Calculated properties

- SrAlP [P4/nmm, #129]: SevenNet-l3i5 (machine-learned potential) formation enthalpy -0.65 eV atom⁻¹
- Co$_{3}$PdSi$_{4}$ [R3, #146]: DFT-r2SCAN (remark: doubtful: it includes the strain energy of another functional's geometry) formation enthalpy -0.39 eV atom⁻¹
- tetragonal Ba₂RuSnO₆ [P4/mmm]: DFT (LDA) (remark: doubtful: it includes the strain energy of another functional's geometry) formation enthalpy -2.42 eV atom⁻¹
- BaSrIn$_{2}$O$_{5}$ [Cc, #9]: PBEsol+D3 (remark: doubtful: it includes the strain energy of another functional's geometry) formation enthalpy -2.30 eV atom⁻¹
- ZrSi$_{2}$O$_{6}$ [C2, #5]: AM05 (remark: doubtful: it includes the strain energy of another functional's geometry) formation enthalpy -2.85 eV atom⁻¹
- Pt$_{3}$Pd [Cmmm, #65]: PET-OMAD-S (machine-learned potential) formation enthalpy -0.04 eV atom⁻¹
- SiO$_{2}$ [C2/c, #15]: MACE-MPA-0 (machine-learned potential) formation enthalpy -2.98 eV atom⁻¹ [experiment: SiO2 (low quartz (α-quartz), P3121): formation enthalpy = -910.9 kJ/mol (298 K)]
- Ti2MoPtSi4 [Pm]: DFT-PBEsol formation enthalpy -0.55 eV atom⁻¹